Task: estimate the HSE result for a Si vacancy near the interface of Al2O3 on Si(001) (8.6 Å into the Si from interface 1, the upper (001) face of Si against Al2O3, at a site bonded to 4 Si) (remark: one site in one model; the defect moves or rebonds away from this site; this method missed its lab check; includes rebonding).
Answer: vertical level above valence band of Si (charge -1 to -2) 1.36 eV, relaxation energy after the vertical transition (charge -1 to -2) 0.31 eV, vertical level above valence band of Si (charge -2 to -1) 0.81 eV, relaxation energy after the vertical transition (charge -2 to -1) 0.25 eV and mass-weighted displacement ΔQ between the charge states (-1/-2) 3.5 amu^½ Å

Task: estimate the HSE result for a Si vacancy near the interface of Si4O5N2 on Si(001) (7.7 Å into the Si from interface 1, at a site bonded to 4 Si) (remark: one site in one model; one charge is only metastable; a nearby site is lower; a lower state of another sort isn't counted; this method missed its lab check).
Answer: vertical level above valence band of Si (charge +2 to +1) -0.01 eV, relaxation energy after the vertical transition (charge +2 to +1) 0.17 eV, vertical level above valence band of Si (charge +1 to +2) -0.36 eV, relaxation energy after the vertical transition (charge +1 to +2) 0.18 eV and mass-weighted displacement ΔQ between the charge states (+2/+1) 2.0 amu^½ Å